First-principles data

When Zr8Co2Pt [C2/m, No. 12] is calculated with DFT (r2SCAN), the states at the Fermi level per eV per atom of its element (Zr 4d) is 0.81, the states at the Fermi level per eV per atom of its element (Co 3d) is 0.35 and the states at the Fermi level per eV per atom of its element (Pt 5d) is 0.39.
When Zr2TaZn6 [P6/mmm, No. 191] is calculated with DFT (r2SCAN), the states at the Fermi level per eV per atom of its element (Zr 4d) is 1.74, the states at the Fermi level per eV per atom of its element (Ta 5d) is 1.18 and the states at the Fermi level per eV per atom of its element (Zn 3d) is 0.024.
We ran DFT (r2SCAN) on YPS [Pnma] and found that its states at the Fermi level per eV per atom of its element (Y 4d) is 0.008, its states at the Fermi level per eV per atom of its element (P 3p) is 0.015 and its states at the Fermi level per eV per atom of its element (S 3p) is 0.010.
We ran DFT (r2SCAN) on Pd8Al2Se [P4/mmm] and found that its states at the Fermi level per eV per atom of its element (Pd 4d) is 0.21, its states at the Fermi level per eV per atom of its element (Al 3p) is 0.084 and its states at the Fermi level per eV per atom of its element (Se 4p) is 0.46.
When ordered SrMg0.2Zn0.8 [P4/mmm, No. 123] is calculated with DFT (r2SCAN), the states at the Fermi level per eV per atom of its element (Sr 4d) is 0.82 and the states at the Fermi level per eV per atom of its element (Zn 3d) is 0.005.
When Zr4Ta3 [I4/mmm] is calculated with DFT (r2SCAN), the states at the Fermi level per eV per atom of its element (Zr 4d) is 1.32 and the states at the Fermi level per eV per atom of its element (Ta 5d) is 1.10.
When BaCa3Cu [Pm-3m, No. 221] is calculated with DFT (r2SCAN), the states at the Fermi level per eV per atom of its element (Ba 5d) is 0.96, the states at the Fermi level per eV per atom of its element (Ca 3d) is 0.40 and the states at the Fermi level per eV per atom of its element (Cu 3d) is 0.039.
We ran DFT (r2SCAN) on La2CuZn [P4/mmm, No. 123] and found that its states at the Fermi level per eV per atom of its element (La 5d) is 1.56, its states at the Fermi level per eV per atom of its element (La 4f) is 0.13, its states at the Fermi level per eV per atom of its element (Cu 3d) is 0.23 and its states at the Fermi level per eV per atom of its element (Zn 3d) is 0.025.
When Ta4Ir5Al [Pmmm] is calculated with DFT (r2SCAN), the states at the Fermi level per eV per atom of its element (Ta 5d) is 0.89, the states at the Fermi level per eV per atom of its element (Ir 5d) is 0.37 and the states at the Fermi level per eV per atom of its element (Al 3p) is 0.19.
We ran DFT (r2SCAN) on Rh2InSn [P4/mmm, No. 123] and found that its states at the Fermi level per eV per atom of its element (Rh 4d) is 0.53, its states at the Fermi level per eV per atom of its element (In 5s) is 0.11, its states at the Fermi level per eV per atom of its element (In 5p) is 0.16, its states at the Fermi level per eV per atom of its element (Sn 5s) is 0.10 and its states at the Fermi level per eV per atom of its element (Sn 5p) is 0.26.
We ran DFT (r2SCAN) on Pd2AgCd3 [P4/mmm] and found that its states at the Fermi level per eV per atom of its element (Pd 4d) is 0.20, its states at the Fermi level per eV per atom of its element (Ag 4d) is 0.034 and its states at the Fermi level per eV per atom of its element (Cd 4d) is 0.007.
We ran DFT (r2SCAN) on YMg2Zn2 [I4/mmm] and found that its states at the Fermi level per eV per atom of its element (Y 4d) is 1.35 and its states at the Fermi level per eV per atom of its element (Zn 3d) is 0.009.